Relaxed structures from a DFT study of Fe on W's site at the ⟨100⟩ edge dislocation in W (Im-3m)

They can include metastable forms and reference structures, such as a clean host or a free molecule. Learned potentials proposed many of the starting structures, and made any amorphous part.

The defect in the dipole's cell (FeW587, net moment 1.6 μB), relaxed in PBEsol with the first 382 atoms held:
588
Lattice="33.445 0 0 0.0809 31.2054 2.2307 0 0 8.9226" pbc="T T T"
W 2.45 0.112 2.232
W 15.821 0.064 2.232
W 5.795 0.27 2.232
W 12.425 0.322 2.232
W 9.115 0.389 2.233
W 17.658 2.068 2.232
W 0.664 2.185 2.232
W 3.999 2.333 2.232
W 14.274 2.309 2.232
W 7.396 2.539 2.232
W 10.779 2.627 2.232
W 22.636 4.068 2.231
W 25.859 4.076 2.231
W 19.402 4.161 2.232
W 29.096 4.163 2.231
W 16.137 4.323 2.232
W 32.348 4.284 2.231
W 2.171 4.414 2.232
W 12.809 4.541 2.233
W 5.481 4.56 2.232
W 8.957 4.834 2.232
W 21.084 6.326 2.231
W 24.266 6.288 2.231
W 27.449 6.329 2.231
W 17.896 6.437 2.232
W 30.641 6.422 2.231
W 0.392 6.541 2.232
W 14.69 6.59 2.232
W 3.595 6.667 2.232
W 11.393 6.681 2.233
W 6.807 6.814 2.232
W 22.718 8.534 2.231
W 25.854 8.534 2.232
W 19.59 8.608 2.232
W 28.993 8.598 2.231
W 16.487 8.743 2.232
W 32.126 8.707 2.232
W 1.792 8.837 2.232
W 13.454 8.913 2.232
W 4.85 8.987 2.232
W 7.802 9.185 2.233
W 10.563 9.183 2.232
W 21.205 10.814 2.231
W 24.3 10.77 2.231
W 27.401 10.803 2.231
W 18.135 10.932 2.232
W 30.495 10.9 2.231
W 0.12 11.032 2.232
W 15.109 11.109 2.232
W 3.159 11.185 2.232
W 12.132 11.34 2.232
W 6.156 11.366 2.233
W 9.147 11.52 2.232
W 22.769 13.034 2.231
W 25.846 13.027 2.231
W 19.71 13.134 2.232
W 28.918 13.105 2.231
W 31.969 13.237 2.232
W 16.683 13.304 2.232
W 1.557 13.392 2.232
W 13.679 13.516 2.232
W 4.576 13.559 2.232
W 7.603 13.698 2.233
W 10.657 13.694 2.232
W 18.22 15.505 2.232
W 33.437 15.603 2.232
W 15.21 15.702 2.232
W 3.022 15.76 2.233
W 6.063 15.893 2.233
W 9.124 15.944 2.233
W 12.184 15.875 2.233
W 1.46 17.969 2.232
W 4.512 18.101 2.233
W 13.72 18.072 2.232
W 7.584 18.179 2.233
W 10.661 18.172 2.233
W 2.935 20.306 2.233
W 6.028 20.403 2.233
W 9.13 20.437 2.233
W 12.224 20.392 2.233
W 4.436 22.608 2.233
W 13.839 22.598 2.232
W 7.576 22.673 2.232
W 10.712 22.672 2.233
W 2.789 24.784 2.233
W 5.981 24.877 2.233
W 9.164 24.918 2.233
W 12.345 24.88 2.233
W 4.334 27.044 2.233
W 14.027 27.045 2.232
W 7.571 27.131 2.233
W 10.794 27.138 2.233
W 2.628 29.161 2.232
W 5.926 29.295 2.233
W 12.462 29.318 2.232
W 9.198 29.371 2.233
W 0.782 0.036 4.463
W 4.119 0.189 4.463
W 14.101 0.205 4.463
W 7.46 0.346 4.463
W 10.766 0.388 4.463
W 32.454 2.115 4.462
W 15.971 2.182 4.463
W 2.324 2.257 4.463
W 5.684 2.424 4.463
W 12.457 2.529 4.462
W 9.075 2.605 4.463
W 21.022 4.102 4.462
W 24.245 4.059 4.462
W 27.475 4.113 4.462
W 17.77 4.238 4.462
W 30.719 4.221 4.462
W 0.532 4.348 4.462
W 14.488 4.428 4.463
W 3.808 4.481 4.462
W 7.179 4.674 4.463
W 10.594 4.912 4.462
W 22.674 6.297 4.462
W 25.855 6.3 4.462
W 19.489 6.374 4.462
W 29.042 6.37 4.462
W 16.29 6.512 4.463
W 32.237 6.48 4.462
W 1.988 6.603 4.462
W 5.187 6.731 4.463
W 13.061 6.655 4.463
W 8.479 6.904 4.462
W 24.284 8.525 4.462
W 21.151 8.563 4.462
W 27.423 8.559 4.462
W 30.56 8.65 4.462
W 18.032 8.67 4.462
W 0.24 8.77 4.463
W 14.951 8.826 4.463
W 3.329 8.908 4.463
W 11.968 9.009 4.462
W 6.335 9.067 4.464
W 9.197 9.36 4.463
W 22.75 10.782 4.462
W 25.85 10.777 4.462
W 28.95 10.845 4.462
W 19.666 10.865 4.462
W 16.614 11.014 4.463
W 32.033 10.962 4.462
W 1.644 11.107 4.463
W 13.614 11.212 4.463
W 4.661 11.273 4.463
W 7.637 11.475 4.463
W 10.658 11.481 4.463
W 24.307 13.019 4.462
W 21.236 13.073 4.462
W 27.384 13.057 4.462
W 18.192 13.211 4.462
W 30.446 13.166 4.462
W 0.043 13.313 4.463
W 15.179 13.408 4.463
W 3.068 13.475 4.463
W 6.085 13.639 4.463
W 12.176 13.619 4.463
W 9.13 13.722 4.463
W 16.715 15.603 4.463
W 1.507 15.683 4.463
W 4.54 15.831 4.463
W 13.7 15.797 4.463
W 7.59 15.933 4.464
W 10.656 15.926 4.463
W 2.984 18.04 4.463
W 15.238 17.995 4.463
W 12.194 18.133 4.463
W 6.046 18.15 4.464
W 9.123 18.187 4.464
W 13.764 20.341 4.463
W 4.48 20.361 4.463
W 7.579 20.429 4.463
W 10.68 20.424 4.464
W 2.869 22.557 4.463
W 6.007 22.647 4.463
W 12.279 22.643 4.463
W 9.146 22.681 4.463
W 4.387 24.836 4.464
W 13.94 24.833 4.463
W 7.574 24.906 4.463
W 10.756 24.91 4.463
W 2.711 26.986 4.463
W 5.955 27.093 4.463
W 9.185 27.148 4.463
W 12.408 27.104 4.463
W 4.28 29.231 4.463
W 14.113 29.237 4.463
W 7.566 29.345 4.463
W 10.829 29.363 4.463
W 2.45 0.112 6.693
W 15.821 0.064 6.694
W 5.795 0.27 6.694
W 12.425 0.322 6.694
W 9.115 0.389 6.694
W 17.658 2.068 6.693
W 0.664 2.185 6.693
W 3.999 2.333 6.693
W 14.274 2.309 6.694
W 7.396 2.539 6.694
W 10.779 2.627 6.694
W 22.636 4.068 6.693
W 25.859 4.076 6.693
W 19.402 4.161 6.693
W 29.096 4.163 6.693
W 16.137 4.323 6.693
W 32.348 4.284 6.693
W 2.171 4.414 6.693
W 12.809 4.541 6.694
W 5.481 4.56 6.694
W 8.957 4.834 6.694
W 21.084 6.326 6.693
W 24.266 6.288 6.693
W 27.449 6.329 6.693
W 17.896 6.437 6.693
W 30.641 6.422 6.693
W 0.392 6.541 6.693
W 14.69 6.59 6.693
W 3.595 6.667 6.693
W 11.393 6.681 6.694
W 6.807 6.814 6.693
W 22.718 8.534 6.693
W 25.854 8.534 6.693
W 19.59 8.608 6.693
W 28.993 8.598 6.693
W 16.487 8.743 6.693
W 32.126 8.707 6.693
W 1.792 8.837 6.693
W 13.454 8.913 6.693
W 4.85 8.987 6.694
W 7.802 9.185 6.694
W 10.563 9.183 6.694
W 21.205 10.814 6.693
W 24.3 10.77 6.692
W 27.401 10.803 6.693
W 18.135 10.932 6.693
W 30.495 10.9 6.693
W 0.12 11.032 6.693
W 15.109 11.109 6.693
W 3.159 11.185 6.693
W 12.132 11.34 6.693
W 6.156 11.366 6.694
W 9.147 11.52 6.694
W 22.769 13.034 6.693
W 25.846 13.027 6.693
W 19.71 13.134 6.693
W 28.918 13.105 6.693
W 31.969 13.237 6.693
W 16.683 13.304 6.693
W 1.557 13.392 6.693
W 13.679 13.516 6.694
W 4.576 13.559 6.694
W 7.603 13.698 6.694
W 10.657 13.694 6.694
W 18.22 15.505 6.693
W 33.437 15.603 6.694
W 15.21 15.702 6.693
W 3.022 15.76 6.694
W 6.063 15.893 6.694
W 9.124 15.944 6.694
W 12.184 15.875 6.694
W 1.46 17.969 6.694
W 4.512 18.101 6.694
W 13.72 18.072 6.694
W 7.584 18.179 6.694
W 10.661 18.172 6.694
W 2.935 20.306 6.694
W 6.028 20.403 6.694
W 9.13 20.437 6.694
W 12.224 20.392 6.694
W 4.436 22.608 6.694
W 13.839 22.598 6.694
W 7.576 22.673 6.694
W 10.712 22.672 6.694
W 2.789 24.784 6.694
W 5.981 24.877 6.694
W 9.164 24.918 6.694
W 12.345 24.88 6.694
W 4.334 27.044 6.694
W 14.027 27.045 6.694
W 7.571 27.131 6.694
W 10.794 27.138 6.694
W 2.628 29.161 6.694
W 5.926 29.295 6.694
W 12.462 29.318 6.694
W 9.198 29.371 6.694
W 0.782 0.036 8.924
W 4.119 0.189 8.924
W 14.101 0.205 8.925
W 7.46 0.346 8.925
W 10.766 0.388 8.925
W 32.454 2.115 8.924
W 15.971 2.182 8.924
W 2.324 2.257 8.924
W 5.684 2.424 8.925
W 12.457 2.529 8.924
W 9.075 2.605 8.925
W 21.022 4.102 8.924
W 24.245 4.059 8.924
W 27.475 4.113 8.924
W 17.77 4.238 8.924
W 30.719 4.221 8.924
W 0.532 4.348 8.924
W 14.488 4.428 8.925
W 3.808 4.481 8.924
W 7.179 4.674 8.924
W 10.594 4.912 8.924
W 22.674 6.297 8.924
W 25.855 6.3 8.924
W 19.489 6.374 8.924
W 29.042 6.37 8.923
W 16.29 6.512 8.924
W 32.237 6.48 8.924
W 1.988 6.603 8.924
W 5.187 6.731 8.925
W 13.061 6.655 8.925
W 8.479 6.904 8.924
W 24.284 8.525 8.924
W 21.151 8.563 8.924
W 27.423 8.559 8.924
W 30.56 8.65 8.924
W 18.032 8.67 8.924
W 0.24 8.77 8.924
W 14.951 8.826 8.924
W 3.329 8.908 8.924
W 11.968 9.009 8.924
W 6.335 9.067 8.925
W 9.196 9.36 8.925
W 22.75 10.782 8.924
W 25.85 10.777 8.924
W 28.95 10.845 8.924
W 19.666 10.865 8.924
W 16.614 11.014 8.925
W 32.033 10.962 8.924
W 1.644 11.107 8.925
W 13.614 11.212 8.924
W 4.661 11.273 8.925
W 7.637 11.475 8.925
W 10.658 11.481 8.925
W 24.307 13.019 8.924
W 21.236 13.073 8.924
W 27.384 13.057 8.924
W 18.192 13.211 8.924
W 30.446 13.166 8.924
W 0.043 13.313 8.925
W 15.179 13.408 8.924
W 3.068 13.475 8.924
W 6.085 13.639 8.925
W 12.176 13.619 8.925
W 9.13 13.722 8.925
W 16.715 15.603 8.924
W 1.507 15.683 8.924
W 4.54 15.831 8.924
W 13.7 15.797 8.924
W 7.59 15.933 8.924
W 10.656 15.926 8.924
W 2.984 18.04 8.924
W 15.238 17.995 8.924
W 12.194 18.133 8.924
W 6.046 18.15 8.924
W 9.123 18.187 8.924
W 13.764 20.341 8.924
W 4.48 20.361 8.924
W 7.579 20.429 8.924
W 10.68 20.424 8.924
W 2.869 22.557 8.924
W 6.007 22.647 8.924
W 12.279 22.643 8.924
W 9.146 22.681 8.924
W 4.387 24.836 8.924
W 13.94 24.833 8.924
W 7.574 24.906 8.924
W 10.756 24.91 8.924
W 2.711 26.986 8.924
W 5.955 27.093 8.924
W 9.185 27.148 8.924
W 12.408 27.104 8.924
W 4.28 29.231 8.924
W 14.113 29.237 8.924
W 7.566 29.345 8.924
W 10.829 29.363 8.924
W 24.232 1.834 2.231
W 20.969 1.887 2.232
W 27.503 1.909 2.231
W 30.801 2.045 2.232
W 21.248 15.333 2.23
W 24.307 15.267 2.231
W 27.365 15.319 2.23
W 30.406 15.448 2.231
W 22.776 17.521 2.229
W 25.825 17.521 2.229
W 19.751 17.687 2.231
W 28.85 17.651 2.231
W 31.871 17.814 2.232
W 16.746 17.901 2.232
W 24.283 19.711 2.224
W 21.29 19.853 2.228
W 27.27 19.852 2.228
W 30.269 20.021 2.231
W 18.317 20.094 2.231
W 33.309 20.173 2.232
W 15.293 20.275 2.232
W 22.844 21.983 2.235
W 25.623 22.035 2.236
W 28.579 22.221 2.231
W 19.966 22.288 2.234
W 31.639 22.368 2.233
W 1.304 22.498 2.232
W 16.94 22.463 2.232
W 26.636 24.398 2.228
W 22.049 24.498 2.239
W 29.841 24.538 2.234
W 18.742 24.615 2.231
W 33.04 24.665 2.233
W 15.534 24.77 2.232
W 24.463 26.331 2.188
W 20.638 26.647 2.236
W 27.953 26.642 2.228
W 31.262 26.792 2.232
W 1.083 26.923 2.233
W 17.298 26.882 2.231
W 22.655 28.576 2.238
W 26.023 28.654 2.231
W 19.168 28.891 2.232
W 29.43 28.872 2.231
W 32.765 29.022 2.232
W 15.774 29.137 2.232
W 24.313 30.811 2.233
W 21.004 30.885 2.232
W 27.63 30.93 2.231
W 17.611 31.14 2.232
W 30.978 31.094 2.232
W 22.602 1.842 4.463
W 25.862 1.857 4.462
W 19.318 1.968 4.462
W 29.148 1.973 4.462
W 22.775 15.283 4.462
W 25.839 15.277 4.462
W 19.731 15.408 4.462
W 28.888 15.376 4.462
W 31.922 15.524 4.463
W 24.3 17.494 4.462
W 21.254 17.583 4.462
W 27.342 17.573 4.462
W 30.359 17.733 4.462
W 18.25 17.796 4.462
W 33.386 17.893 4.462
W 22.773 19.721 4.462
W 25.788 19.743 4.462
W 28.765 19.936 4.462
W 19.813 19.987 4.462
W 31.785 20.099 4.462
W 1.396 20.243 4.463
W 16.813 20.191 4.462
W 24.219 21.87 4.462
W 27.089 22.143 4.462
W 21.449 22.181 4.463
W 30.101 22.297 4.462
W 18.473 22.379 4.463
W 33.19 22.435 4.463
W 15.396 22.537 4.463
W 24.972 24.317 4.463
W 20.374 24.542 4.462
W 28.245 24.474 4.462
W 31.446 24.603 4.463
W 1.194 24.727 4.463
W 17.14 24.695 4.463
W 22.856 26.277 4.463
W 26.259 26.538 4.463
W 29.622 26.725 4.462
W 18.948 26.773 4.462
W 32.899 26.859 4.463
W 15.662 26.969 4.463
W 24.355 28.578 4.462
W 20.972 28.674 4.463
W 27.747 28.779 4.462
W 31.106 28.95 4.463
W 17.464 29.022 4.462
W 0.976 29.092 4.463
W 22.664 30.816 4.462
W 25.967 30.855 4.462
W 19.33 31 4.462
W 29.308 31.015 4.462
W 32.646 31.17 4.462
W 24.233 1.833 6.693
W 20.968 1.889 6.693
W 27.503 1.909 6.693
W 30.8 2.043 6.693
W 21.248 15.333 6.694
W 24.307 15.266 6.693
W 27.365 15.319 6.694
W 30.406 15.448 6.693
W 22.776 17.521 6.695
W 25.825 17.521 6.694
W 19.751 17.687 6.693
W 28.85 17.651 6.693
W 31.871 17.814 6.693
W 16.746 17.901 6.693
W 24.283 19.71 6.701
W 21.29 19.852 6.696
W 27.27 19.852 6.695
W 30.269 20.021 6.694
W 18.316 20.094 6.694
W 33.309 20.173 6.693
W 15.293 20.275 6.693
W 22.844 21.982 6.689
W 25.623 22.035 6.687
W 28.579 22.221 6.694
W 19.966 22.288 6.691
W 31.639 22.368 6.693
W 1.304 22.498 6.693
W 16.939 22.463 6.693
W 26.636 24.398 6.697
W 22.051 24.497 6.684
W 29.84 24.539 6.691
W 18.742 24.614 6.694
W 33.04 24.665 6.692
W 15.534 24.77 6.693
W 24.462 26.332 6.736
W 20.638 26.647 6.688
W 27.953 26.642 6.697
W 31.262 26.792 6.694
W 1.083 26.923 6.693
W 17.298 26.882 6.694
W 22.655 28.575 6.686
W 26.023 28.655 6.693
W 19.168 28.891 6.693
W 29.43 28.872 6.694
W 32.765 29.022 6.693
W 15.774 29.137 6.693
W 24.313 30.811 6.691
W 21.004 30.886 6.692
W 27.631 30.93 6.694
W 17.611 31.14 6.693
W 30.978 31.094 6.693
W 22.602 1.841 8.923
W 25.862 1.857 8.923
W 19.318 1.968 8.924
W 29.148 1.973 8.924
W 22.776 15.286 8.923
W 25.838 15.28 8.923
W 19.732 15.411 8.924
W 28.887 15.378 8.923
W 31.922 15.524 8.924
W 24.3 17.502 8.923
W 21.259 17.596 8.923
W 27.337 17.582 8.923
W 30.358 17.734 8.924
W 18.25 17.796 8.924
W 33.385 17.894 8.924
W 22.789 19.769 8.923
W 25.771 19.785 8.923
W 28.766 19.933 8.924
W 19.81 19.984 8.924
W 31.786 20.099 8.924
W 1.396 20.243 8.924
W 16.812 20.192 8.924
W 24.22 22.054 8.923
W 21.448 22.173 8.924
W 27.093 22.151 8.923
W 30.1 22.297 8.924
W 18.472 22.38 8.924
W 33.191 22.436 8.924
W 15.396 22.537 8.924
Fe 25.269 24.224 8.925
W 20.375 24.538 8.924
W 28.269 24.473 8.924
W 31.448 24.602 8.924
W 1.195 24.726 8.924
W 17.141 24.696 8.924
W 22.744 26.361 8.925
W 26.232 26.515 8.924
W 29.624 26.725 8.924
W 18.957 26.773 8.924
W 32.899 26.858 8.924
W 15.663 26.969 8.924
W 24.346 28.587 8.923
W 20.968 28.685 8.924
W 27.734 28.769 8.924
W 17.464 29.022 8.924
W 31.106 28.951 8.924
W 0.976 29.091 8.924
W 22.665 30.815 8.923
W 25.965 30.853 8.924
W 19.328 31.002 8.924
W 29.305 31.013 8.924
W 32.645 31.17 8.924
